Calculated properties

[rVV10] MnTe2S6 in C2/m: formation energy from the elements = -0.2 eV/atom
[LDA] Ni6GaAl5 in Cmmm (remark: doubtful: it includes the strain energy of another functional's geometry): formation energy from the elements = -0.6 eV/atom
[PBEsol] Mg2Sc2Zr in I4/mmm: bulk elastic modulus = 55 GPa
[HSE06] ZrTi2Pt3Si3 in P3m1, substitutional Ga impurity at the Si site (Ga_Si) (site 1 of 3), 1 in 12: calculated largest energy gap near the Fermi level = 1.619 eV, calculated E_LUMO − E_HOMO = 0.000 eV
[r²SCAN] BaCu2P2 in P4/nmm, neutral H at an interstitial site (H_i), 30-atom cell: maximum displacement of a host atom from its unrelaxed position = 0.362 angstrom
[PBEsol] MgLa3Al in Cmcm: formation energy from the elements = -0.2 eV/atom
[SG4] BaSbAs in P2_1/m, substitutional Sr impurity at the Ba site (Sr_Ba), 1 in 8: DOS within ~0.4 eV of E_F = 0.338 states/eV per atom
[r²SCAN] Pb2O3 in R-3, (11-20) surface, 5.8 Å film: surface energy = 0.6 J m⁻²
[r2SCAN+D3(BJ)] WMoSe3Te in P-3m1, substitutional In impurity at the W site (In_W), 25% In: length of lattice vector a = 3.381 angstrom, lattice parameter c = 26.91 angstrom, ⟨d_NN⟩ (dopant site, 6-fold coordination) = 2.866 angstrom, volumetric strain based on volume per atom = 2.451 %
[HSE06] KVCl6 in F-43m: calculated largest energy gap near the Fermi level = 1.839 eV, calculated E_LUMO − E_HOMO = 1.839 eV
[PBEsol] Zr2Ag3 in P4/nmm: V/N = 19 Å³ per atom
[HSEsol] Na3HF2 in P-3m1: V/N = 12 Å³ per atom